Calculated properties

Compound, Space group, System, Theory, Remark, Result
amorphous In-Ga oxide (In:Ga = 1:1), -, "O atom (bonded to 3 Ga at 1.87 to 1.94 Å), defect-free, quenched sample 4", HSE06 on r²SCAN geometries, such values missed their lab check; a learned potential made the glass, nuclear quadrupole coupling constant C_Q of ¹⁷O 6.02 MHz
gaseous CH3F, -, 10 Pa in a N2 background of 100 Pa, unimolecular rate theory on ωB97M-V//PBE0-D3(BJ), this method missed its lab check on main-group rates, "log10 k_uni (k_uni in s⁻¹, summed over all one-step decomposition channels) at 100 °C -42.8; log10 k_uni (k_uni in s⁻¹, summed over all one-step decomposition channels) at 200 °C -31.1; log10 k_uni (k_uni in s⁻¹, summed over all one-step decomposition channels) at 300 °C -23.4; log10 k_uni (k_uni in s⁻¹, summed over all one-step decomposition channels) at 400 °C -18.1"
a-InGaZnO4 model prepared by cooling at 3 K/ps, -, "O atom (bonded to 1 In, 1 Ga and 1 Zn; 2.82 Å from the defect) at an O vacancy holding one H (charge +1; as H on metal; the missing O was bonded to 3 In; nearest metals In at 2.1 Å, In at 2.1 Å, In at 2.2 Å, Zn at 2.9 Å and Ga at 3.4 Å)", r²SCAN, such values missed their lab check; a learned potential made the glass, nuclear quadrupole coupling constant C_Q of ¹⁷O 5.30 MHz; EFG asymmetry parameter η 0.58
silicon on the zinc site with added hydrogen near the interface of a-Al2O3 on a-InGaZn4O7, -, "2.6 Å deep in a-InGaZn4O7, measured from interface 1", r²SCAN, one site in one model; includes a wider rearrangement of the stack; not checked against measurements, "energy required to remove the H atom to a free atom, with the Fermi level at the VBM of amorphous InGaZn4O7 3.89 eV; binding energy of H relative to a free H atom (positive if bound), Fermi level at midgap of amorphous InGaZn4O7 3.23 eV; dissociation energy for release of a free H atom, EF = E_CBM of a-InGaZn4O7 2.57 eV"
a (110) superlattice of rock-salt MgO and BeO, -, "2 and 1 cation planes in turn, stress-free, space group P21/m, pseudocubic axes a ≤ b", PBEsol on r²SCAN+rVV10 geometries, not checked against measurements, average magnesium Born charge along a 1.99 e; average Mg Born charge Z* parallel to b 1.99 e; average Born effective charge of Mg along the c axis 2.03 e; average beryllium Born charge along a 1.80 e; average Be Born charge Z* parallel to b 1.80 e; average Born effective charge of Be along the c axis 1.66 e
bare amorphous Al2O3, -, "reaction Al* + 3 HCl(g) + NH3(g) → Al vacancy holding 3 H + AlCl3(NH3)(g) at a top Al atom (originally bonded to 3 O), 1.11 nm² cell", RPBE//r²SCAN+rVV10, not checked against measurements; one patch of a glass that a learned potential made, overall ΔE per removed atom -3.15 eV
"HfCl4 on Pt(111) precovered with 0.25 ML O in fcc sites, (2×2) cell", -, "coverage 0.94 × 10¹⁴ cm⁻², molecular state", vdW-DF2, not checked against measurements; a bond of the surface opens, "electronic adsorption energy ΔE_ads, exothermic negative -1.01 eV"
gas-phase reaction TaCl4(SH) → TaCl4 + SH, -, -, a collision-limit estimate on PBE0-D3(BJ), not checked against measurements, log10 of the upper limit to the high-pressure-limit rate constant (s⁻¹) at 200 °C -12.6; log10 of the upper limit to the high-pressure-limit rate constant (s⁻¹) at 300 °C -7.3; log10 of the upper limit to the high-pressure-limit rate constant (s⁻¹) at 400 °C -3.6
"bare NiSi(010), in the setting Pnma, whose b is the shortest axis", -, "surface Si atom (bonded to 4 Ni and Si, and to O of the adsorbate; 0.1 Å above the adsorbate-free surface's top heavy atom) beside intact adsorbed acetone, coverage 0.89 per nm²", r²SCAN+rVV10, "the thin slab distorts; the surface is metastable, as it has a lower form", shortest Si-Ni bond distance 2.26 Å; longest Si–Ni bond length 2.45 Å; bond distance R(Si–Si) 2.57 Å; Si–O bond length to the adsorbate 1.66 Å
amorphous SiO2 with 4.1 × 10¹⁴ Si-CH3 groups/cm², -, "etch step (*O)2Si(CH3)2 + HF(g) + H2O(g) → (*O)SiF(CH3)2 + *OH + H2O(g) (HF breaking the Si-O back bond, with H2O as the proton's relay), Si site, starting coordination 2 O (1.64, 1.65 Å) + 2 C (1.84, 1.85 Å), rupture of the 1.65 Å bond, lateral cell area 1.45 nm²", r²SCAN+rVV10, one patch of a glass that a learned potential made; one site of one small amorphous model, "highest occupied level of the slab relative to the vacuum level before reaction -7.25 eV; energy of the lowest unoccupied state of the initial slab, referenced to vacuum -1.11 eV; Δμ⊥ per cell (initial surface → TS, outward positive) 0.01 e Å"
amorphous InGaZnO_x (In/Ga/Zn molar ratio 4/1/1), -, "O atom (neighbours Ga at 1.90 Å (which has 6 O), Zn at 1.96 Å (5 O), In at 2.02 Å (5 O); 3.18 Å from the defect) at an O vacancy (charge +2; the missing O was bonded to 3 In and 1 Zn; nearest metals In at 2.4 Å, In at 2.6 Å, Zn at 2.6 Å, In at 2.7 Å and In at 3.3 Å)", r²SCAN, such values missed their lab check; a learned potential made the glass, nuclear quadrupole coupling constant C_Q of ¹⁷O -4.99 MHz; EFG asymmetry parameter η 0.80
"SiOₓ glass (x = 1.75, simulated as Si40O70)", -, "reaction Si-O + H2O → Si-OH + H-O of one molecule with one Si-O bond, one site chosen for a low-lying TS, d(Si–O) = 1.63 Å, ∠Si–O–Si = 137°, 4 O on the attacked Si, 2 Si on the leaving O", r²SCAN on r²SCAN+rVV10 geometries, not checked against measurements; the glass is a bond-switching model, ΔE(free molecule + empty glass → pre-reaction complex) -0.34 eV
reaction TiCl4* → TiCl3* + Cl* on Si-terminated C54-TiSi2(111) precovered with 5.9 Cl per nm², -, surface cell area 1.36 nm², r²SCAN+rVV10//rev-vdW-DF2, "the same calculation in rev-vdW-DF2 missed its lab check on clean surfaces' barriers; the surface itself rearranges; the layer rearranges into a higher form than its reference, and a lower one may exist", activation energy (Ea) relative to the adsorbed reactant state 0.74 eV
Ru self-diffusion along the (11-21)[1-100] symmetric tilt grain boundary in hcp Ru, -, -, PBEsol, the same calculation in r2SCAN missed its lab check, Q along [1-100] (formation + migration) 3.29 eV; Q along [11-2-6] (formation + migration) 3.43 eV; activation energy in the easiest direction minus the bulk value -2.28 eV
amorphous TiO2 with 4.1 OH/nm², -, "reaction O-[C4H12NSi]* + TiCl4 → O-TiCl3* + [C4H12NSi]Cl* at a full inhibitor layer of bis(dimethylamino)dimethylsilane (bound by SiMe2(NMe2)2 + H* → SiC4H12N* + C2H7N; 2.0 per nm²), 1.46 nm² supercell, gas pressure 10 Pa", transition-state theory on r²SCAN+rVV10, not checked against measurements; one patch of a glass that a learned potential made; with estimated vibrations, log10 of the first-order pre-exponential factor for reaction of the adsorbed species in s⁻¹ at 250 °C 11.7; log10 of the forward rate constant from the adsorbed state (s⁻¹) at 250 °C 3.7
Mn segregated at the Σ5 (210)[001] symmetric tilt grain boundary in fcc Cu, -, solute concentration at the boundary of 1 atom/0.86 nm², r²SCAN, this method missed its lab check, "lowest segregation energy, referenced to a substitutional site in bulk Cu (negative values favour segregation) -0.30 eV"
In2IrSr, Cmcm, "crystal structure from r2SCAN, cell edges a, c, b in order of increasing length", PBEsol + Boltzmann transport with a constant mean free path, the same calculation in r2SCAN missed its lab check; the mean Hall coefficient's sign depends on the scattering that is assumed; so anisotropic that a polycrystal's value can lie far from the mean, "ordinary RH (B ∥ a, B → 0, 295 K) -4.84 ×10⁻¹⁰ m³/C; ordinary low-field Hall coefficient RH for B ∥ b at 295 K (negative for electrons) 0.840 ×10⁻¹⁰ m³/C; ordinary Hall coefficient R0 in the low-field limit (T = 295 K, H ∥ c, negative for electrons) 1.74 ×10⁻¹⁰ m³/C; ordinary ⟨RH⟩ (295 K, B → 0, orientation average) -0.752 ×10⁻¹⁰ m³/C"
[Bi(NO3)(H2O)7]2+ cation in aqueous media, -, "square antiprismatic, singlet, ligand bound by 1 O; ligand, in any protonation state: nitrate", ωB97M-V/SMD//B3LYP-D4 with no outer waters, -, HOMO energy -10.468 eV; energy of the lowest unoccupied molecular orbital (which may be diffuse) 0.313 eV; gas-to-solution transfer energy (continuum solvent model) -1024.4 kJ/mol; dipole moment in the center-of-mass frame 21.10 D
"H-saturated Ge(100)-(2×1) dimer surface, one H per dimer atom", -, "reaction Ge-H* + SiMe3(NMe2) → Ge-SiMe3* + HNMe2 (ligand exchange on a hydrogen-ended surface), 1.28 nm² surface cell", RPBE//r²SCAN+rVV10, not checked against measurements, "pre-reaction adsorption energy, negative when bound 0.32 eV; reaction energy ΔE, separated reactants → separated products 0.15 eV; E(adsorbed products) − E(separated reactants), before desorption 0.27 eV; desorption energy of the gas-phase product -0.12 eV"
Σ15 (5-12)[11-2] symmetric tilt grain boundary in fcc Al, -, -, LAK + Landauer transport, the same calculation in r2SCAN missed its lab check, "RA product 0.314 fΩ m²; ⟨R⟩, average electron reflection probability 30.6 %; ballistic Landauer conductance per unit area 0.9744 ×10¹⁵ S/m²"
gas-phase electron-impact dissociative ionization SiCl2(C2H4) + e⁻ → C2H4⁺ + SiCl2 + 2e⁻, -, -, PBE0-D3(BJ)//ωB97X-D3(BJ), not checked against measurements, thermodynamic threshold energy at 0 K 11.37 eV
aqueous binding of C4H5NO4²⁻ to [Ni(H2O)6]²⁺ yielding [Ni(C4H5NO4)(H2O)3] + 3 H2O, -, "ligand, in any protonation state: iminodiacetate", PBE0-D3(BJ)/SMD//B3LYP-D4 with 12 explicit outer waters, the same calculation in ωB97M-V/SMD missed its lab check; the method's mean absolute error on like measurements is 2.2 log units; a structure keeps a stray imaginary mode, log10 of the stability constant at 25 °C 14.7
dimerized Si(100) (2×1) with one Si-H bond on every dimer atom vs. a-SiO2 with [OH] = 4.1 nm⁻², -, "initial uptake of GeCl4 with no inhibitor, P_prec = 10 Pa", transition-state theory on r²SCAN+rVV10 (no better than guessing on published processes), "this method missed its lab check on sticking probabilities; first steps on ideal surfaces, not a film's selectivity; one patch of a glass that a learned potential made; the limits are for a further step that takes 1 s or no time; the reference surface relaxed to a lower form; the slab has a lower form; this approach missed its lab check on selectivity; uptake on SiO2 may be too high", lower limit on log10 of the uptake rate on H-terminated Si normalized to that on SiO2 at 400 °C -5.6; high end of the range of log10(rate of uptake on Si with H termination / rate on SiO2) at 400 °C -4.5
amorphous Si3N4 with 4.3 NH2 and 4.3 NH per nm², -, "reaction [C6H5S]* + MoCl5 → Cl* + [C6H5S]MoCl4 at a full inhibitor layer of benzenethiol (bound by PhSH + NH2* → C6H5S* + NH3; 3.4 per nm²), less one molecule per cell,, 1.16 nm² cell", rev-vdW-DF2//r²SCAN+rVV10, not checked against measurements; its edge-sharing tetrahedra may be unusually reactive; its electronic state is in doubt; one patch of a glass that a learned potential made; the slab has a lower form, "ΔE, separated reactants → adsorbed products -1.37 eV"
the reaction C2H4* → CH2CH* + H* on Ni-terminated δ-Ni2Si(100) (axes b < a < c), -, -, rev-vdW-DF2, -, "TS C···H distance (bond cleavage) 1.88 Å; absolute value of the transition-state imaginary frequency, frozen slab 423 cm^-1; Bader charge on the adsorbate in the transition state (net) -0.33 e; ZPE difference between transition state and initial state -0.16 eV"
monoclinic HfO2, P21/c, "Ti hopping between interstitial positions, path: the lowest for long-range travel along one line, charge +4", r²SCAN, not checked against measurements, migration energy 2.43 eV
"La/Ta co-substituted ZrO2 (monoclinic, P21/c) with cation fractions of 12.5% and 12.5%, respectively", -, "relaxed lattice parameters and positions (zero stress), one Zr24La4Ta4O64 SQS, no configurational averaging", HSE06, not checked against measurements, shortest edge length of the pseudo-cubic unit cell 5.206 Å; intermediate pseudo-cubic cell parameter 5.236 Å; longest edge of the pseudocubic cell 5.408 Å
transition state of the gas-phase oxidative addition Rh(EtCp) + SiH4 → RhH(EtCp)(SiH3), -, "reaction path with spin multiplicity 3, step 2 of 2", ωB97X-D3(BJ), -, distance between the Si and H atoms whose bond is broken in the reaction 2.55 Å; MBO of the Si–H bond that breaks in the reaction 0.11; r_Rh–Si (bond formed during the reaction) 2.31 Å; Mayer bond order of the Rh–Si bond formed in the reaction 0.98; r_Rh–H (bond formed during the reaction) 1.61 Å; Mayer bond order of the Rh–H bond formed in the reaction 0.84
8-layer stack of BN in Ab Bc Ca Ab Bc Ca Ab Bc stacking, -, "site order: bottom to top, uppercase = anion", rev-vdW-DF2, not checked against measurements, "interlayer gap d between layers 7 and 8 from the bottom, measured between facing atomic planes 3.272 Å"
wz-AlN with V_N at the 180° DW on (10-10), -, "zigzag IDB*, +4% biaxial strain perpendicular to c, q = +1, 94 Å² of wall per defect", r²SCAN+rVV10, "not checked against measurements; uncorrected for its images' field, which can attract the wall", "defect–wall interaction energy, with attraction counted as positive 0.158 eV; magnitude of the defect energy difference between the two domains 0.000 eV"
wurtzite ZnO, P63mc, interstitial Mo, r²SCAN, the guest may have taken a host atom's site; this charge state isn't settled, "nearest-neighbour Mo–O distance, charge state +6 1.79 Å; nearest-neighbour Mo–O distance, charge state +5 1.83 Å; nearest-neighbour Mo–O distance, charge state +4 1.89 Å"
an isolated pair of neutral Mn and Tc atoms, -, "lowest electronic state found, relative to the separate atoms", scalar-relativistic MP2, "not checked against measurements; far from CCSD(T), as second order isn't enough", pair potential V(r) at r = 1.3 Å 10.73 eV